When rhombohedral Mg<sub>15</sub>SrB<sub>144</sub>N<sub>16</sub> [#160] is calculated with r2SCAN, the formation energy is -0.44 eV/atom.